At the DD-RSH-CAM level, Re_Cd in wurtzite CdSe (P6₃mc) shows a distance from the Re atom to its nearest neighbour, Se (charge 0) of 2.60 Å and a displacement of the Re atom from the lattice site (charge 0) of 0.03 Å.